Simulation summary

Compound, Space group, Case, Functional, Result
BaIr2GaSn, P4/nmm, -, MACE-MPA-0 (machine-learned potential), elastic constant C44 38.32 GPa; Poisson's ratio (Hill average) 0.360; longitudinal speed of sound in a polycrystal 3.503 km/s; transverse speed of sound in a polycrystal 1.640 km/s; elastic Debye temperature 195.3 K
Ir2In3, P-3m1, "(0001) surface, 22.0 Å film", LDA, work function 4.4 eV